DFT results

Q: What does DFT-r2SCAN give for BaSc₂Bi₂O (space group P4/mmm, #123)?
A: The density is 6.98 g/cm³, the energy above competing phases is 38 meV/atom, the cohesive energy is 4.67 eV/atom and the states at Fermi level is 0.14 per eV per atom.

Q: What does DFT-r2SCAN give for CaCuAs (space group P6₃/mmc, #194)?
A: The density is 4.98 g/cm³, the energy above competing phases is -87 meV/atom and the cohesive energy is 3.90 eV/atom.